Simulation summary

tetragonal Cl₅Cs₃Mg (I4/mcm, No. 140) was studied in DFT-PBEsol, where its electron effective mass equals 0.39 m_e.